Simulation summary

| formula | case | functional | remark | result |
|---|---|---|---|---|
| vacuum-separated ZrO$_2$ (001) slab containing 2 cation planes and constructed from the non-centrosymmetric orthorhombic structure (space group Pca2_1) | polar axis [001], coverage of 2 H$_2$O per 27 Å² on each face, with 1 H⁺ per 27 Å² shifted from the positive face to the negative face | r²SCAN+rVV10 | not checked against measurements | effective coordination number in cation layer 1 (counted from the polarization's positive face) 6.7; effective coordination number in cation layer 2 (counted from the polarization's positive face) 6.7 |
| vacuum-separated HfO$_2$ (010) slab containing 2 cation planes and constructed from the non-centrosymmetric orthorhombic structure (space group Pca2_1) | polar axis along c, 2 H$_2$O adsorbed on each surface per 26 Å² cell | r²SCAN+rVV10 | not checked against measurements | effective coordination number in cation layer 1 (counted from the surface, mean of both faces) 6.8 |